crystal & space group & theory & remark & bulk modulus K [GPa] & lab value \\
\hline
AlAs (aluminum arsenide) & - & AFQMC & - & 79 & bulk modulus = 77 GPa (zincblende) \\
Na$_2$ScInBr$_6$ & R3, rhombohedral & PET-MAD-S 1.6 (machine-learned potential) & - & 17 & - \\
ordered Hf$_{0.5}$Zr$_{1.5}$Hg & P4mm, tetragonal & HISS & - & 119 & - \\
Sc$_2$S$_3$ (scandium(III) sulfide) & R$\bar{3}$c, rhombohedral & PBEsol & - & 87 & - \\
Sr$_3$YO & Pm$\bar{3}$m, cubic & LDA & - & 36 & - \\
MoTa$_2$NbC$_4$ & P4/mmm, tetragonal & PBEsol & - & 341 & - \\
HfZrN$_2$O & I4mm, tetragonal & PET-OMat-S+D3(BJ) (machine-learned potential) & - & 158 & - \\
Sc$_3$Mn$_2$Zn & P4/mmm, tetragonal & r²SCAN & doubtful & 66 & - \\